Computed values

crystal & symmetry & case & lab value & functional & result \\
\hline
alpha-Na2PtO3 & - & hole carriers & - & HSE06 with spin–orbit coupling & highest power factor over relaxation time (300 K) 23 ×10¹⁰ W/(m K² s); highest power factor over relaxation time (600 K) 34 ×10¹⁰ W/(m K² s); highest power factor over relaxation time (900 K) 33 ×10¹⁰ W/(m K² s) \\
hexagonal Hf6NiGa2 & P-62m & - & - & PBEsol with spin–orbit coupling & electron phonon coupling lambda 0.77; three lowest branches share of lambda 47 %; superconducting temperature 3.3 K; superconducting temperature anisotropic 3.8 K; superconducting temperature by McMillan's formula 3.6 K; superconducting temperature by Allen and Dynes formula 3.8 K \\
monoclinic Na4ScSbO6 & C2 & calculated at 300 K & - & r²SCAN & lattice thermal conductivity (a) 6.2 W/(m K); lattice thermal conductivity (b) 5.3 W/(m K); lattice thermal conductivity (c) 4.5 W/(m K) \\
triclinic HfZr3O8 & P-1 & electron transport & - & r2SCAN with spin–orbit coupling & Seebeck coefficient at 600 K (doping 1e+18 per cm³) -699 μV/K; Seebeck coefficient at 600 K (doping 1e+19 per cm³) -501 μV/K; Seebeck coefficient at 600 K (doping 1e+20 per cm³) -305 μV/K; Seebeck coefficient at 600 K (doping 1e+21 per cm³) -127 μV/K \\
wurtzite InP & - & calculated at 300 K & InP (zincblende, F-43m): thermal conductivity 68 W/(m K) (298 K) & r2SCAN+rVV10 & lattice thermal conductivity 58 W/(m K); isotopically pure lattice thermal conductivity 59 W/(m K); lattice thermal conductivity in 100 nm grains 14 W/(m K); lattice thermal diffusivity 40 mm²/s; isochoric heat capacity 1.47 MJ/(m³ K); heat capacity weighted anharmonic linewidth percent of frequency 0.26 \\
orthorhombic YTeO3(NO3) & Cmce & hole carriers & - & HSE06 with spin–orbit coupling & Seebeck coefficient at 600 K (doping 1e+18 per cm³) 712 μV/K; Seebeck coefficient at 600 K (doping 1e+19 per cm³) 513 μV/K; Seebeck coefficient at 600 K (doping 1e+20 per cm³) 316 μV/K; Seebeck coefficient at 600 K (doping 1e+21 per cm³) 131 μV/K \\
monoclinic V2O5 & Cc & - & V2O5 (Pmmn): cohesive energy 5.68 eV per atom (atomization enthalpy at 298 K, from measured heats, thermochemical cycle), density 3.357 g/cm³ & r²SCAN & energy above hull 15 meV/atom; cohesive energy 5.83 eV/atom; density 3.21 g/cm³ \\
monoclinic CaLaFeTaO6 & Pc & - & - & r2SCAN+U and HSE06 & highest polar longitudinal frequency 765 cm-1 \\